According to r²SCAN, against HSE06's band edges, Ga on Ge's site in Li2Ag8Be5Ge4SiS20 (C2) has a deepest defect level measured from the nearest band edge of 0.19 eV and an acceptor transition level of the dopant relative to the valence-band maximum of 0.19 eV.
According to r²SCAN, the (10-13) surface of LaTiTaO6 (P-31m) has a surface energy of 0.94 J/m2.
According to r²SCAN, a neutral Fe vacancy in FeRh3 (Pm-3m) has a change in total supercell magnetisation on introducing a vacancy of 4.19 Bohr magnetons.
At the r²SCAN level, Ag₃Y₃Sr₂NaTe₉ (100) (Pnma) shows a surface energy of 0.39 J/m2.
At the r²SCAN level, Al₄Ir₅Si₂ (0001) (P-3m1) shows a surface energy of 1.22 J/m2.
According to r²SCAN, Nb₃Ca₂Ge₄ (P4₁2₁2) (remark: the magnetic order is undecided) has a net magnetization of 0.07 μB/atom.
According to r²SCAN, Hf₃YCa₂Sb₆ (C2/m) has a mean energy for a set of vacant lattice sites of 2.11 eV.
According to r²SCAN, Na₂Ge₂O₃ (I2₁3) has a volumetric mass density of 3.91 g/cm³, a formation energy ΔEcp relative to the most competing phases of 119 meV/atom and a cohesive energy per atom of 4.18 eV atom⁻¹.